Computed values

crystal  symmetry  method  remark  formation enthalpy [eV per atom]
Ga6Sb4AsP  Cm, No. 8  r²SCAN+D3(BJ)-ATM  doubtful: it includes the strain energy of another functional's geometry  -0.3
Si3Ge  P3m1  PBEsol  -  0.0
Ti2N2S  Cmc21  PBE  -  -1.3
Cd2InGa3S8  C2, No. 5  r2SCAN  -  -0.8
W3MoSe4Te2S2  Pm, No. 6  PET-OMat-S+D3(BJ) (machine-learned potential)  -  -0.5
Sc3In4GaBAl3N12  P3, No. 143  BLYP  doubtful: it includes the strain energy of another functional's geometry  -0.9
In5GaSb6  Cm  PBEsol+D3(BJ)  doubtful: it includes the strain energy of another functional's geometry  0.0
ordered InP0.6As0.4  R3m, No. 160  PBE  -  -0.2